Simulation summary

At the B3PW91 level, wurtzite InSb (space group P63mc) (remark: doubtful: the run may have ended in a false, metastable or unconverged electronic or spin state) shows a calculated direct band gap of 0.372 eV. As measured, InSb (sphalerite, F-43m) has a band gap of 0.17 eV (300 K, direct).

At the CHGNet 0.3.0 (machine-learned potential) level, MnCuO2 (space group P4/mmm) shows an elastic-constant Debye temperature TD of 383.9 K.